Simulation summary

[r²SCAN+U] LaTixSc1−xO3 (x = 0.375) (space group Pnma), random substitutional alloy: E_mix = 3.0 meV atom⁻¹, mixing enthalpy interaction parameter = 0.064 eV per shared site, ρ_calc = 5.92 g/cm³, excess volume over the linear Vegard interpolation between end members = 0.0 %
[PBE0] monoclinic indium gallium zinc oxide (InGaZnO4) (space group P2/m), Mg_{Zn}–Zn_{Ga}, alloy in an ordered configuration: (0/-1) CTL above the VBM = 1.00 eV
[r2SCAN] orthorhombic Mg3MoN3 (001) (space group Cmcm), Mg3MoN3 termination above Mg3MoN3, from the bulk band edges: ionization potential (IP) = 3.51 eV
[r²SCAN with HSE06 band edges] kyanite (Al2O5Si), Va_{Al}, Wyckoff 2i, x = 0.04, y = 0.32, z = 0.3, growth conditions giving the defect its lowest formation energy (remark: further charges may be stable): E_form at the VBM (q = -2) = 9.61 eV, E_form at the VBM (q = -3) = 13.36 eV